monoclinic CuAl(001)/tetragonal BaSrTi2O6(110) [perovskite (100)] was studied in r2SCAN+rVV10, where its shortest distance across the interface equals 1.85 angstrom and its interface dipole potential step ΔV equals -0.216 eV.
fcc Ag(111)/hexagonal MoS2(0001), coincidence cell 2 was studied in r2SCAN+rVV10, where its shortest distance across the interface equals 2.69 angstrom and its interface dipole potential step ΔV equals -0.0496 eV.
Fm-3m TiN(100) on R-3m KErS2(10-14) was studied in r2SCAN+rVV10, where its shortest distance across the interface equals 2.46 angstrom and its interface dipole potential step ΔV equals 0.156 eV.
monoclinic NbSe3(001)/orthorhombic Sr2Sn(100) was studied in r2SCAN+rVV10, where its shortest distance across the interface equals 2.66 angstrom and its interface dipole potential step ΔV equals 2.18 eV.
Within r2SCAN+rVV10, hexagonal WN(10-10)/cubic SiC2N4(100) is found to have a shortest distance across the interface of 1.77 angstrom and an interface dipole potential step ΔV of -1.80 eV.
monoclinic TiO(001)/α-BiTaO4(010) was studied in r2SCAN+rVV10, where its shortest distance across the interface equals 1.75 angstrom and its interface dipole potential step ΔV equals 0.223 eV.
tetragonal Cr5B3(001)/L21 Co2FeAl(100) was studied in r2SCAN+rVV10, where its shortest distance across the interface equals 2.38 angstrom and its Φ(film) − Φ(substrate) equals 0.253 eV.
tetragonal Rb2CaH4(001)/trigonal SiO2(01-11) was studied in r2SCAN+rVV10, where its shortest distance across the interface equals 1.47 angstrom.
Within r2SCAN+rVV10, hexagonal Ta4AlC3(0001)/cubic GaP(110) is found to have a shortest distance across the interface of 2.51 angstrom and an interface dipole potential step ΔV of 0.576 eV.
cubic LaZn(100)/rock-salt NaH(100), coincidence cell 2 was studied in r2SCAN+rVV10, where its shortest distance across the interface equals 1.80 angstrom and its interface dipole potential step ΔV equals 2.62 eV.
Within r2SCAN+rVV10, Fm-3m Cu(111) on P63/mmc BaAgSb(0001) is found to have a shortest distance across the interface of 3.17 angstrom and an interface dipole potential step ΔV of 3.57 eV.
Within r2SCAN+rVV10, Fm-3m Au(100) on P4/nmm BaHfN2(001), fit 2 is found to have a shortest distance across the interface of 2.15 angstrom and an interface dipole potential step ΔV of 3.03 eV.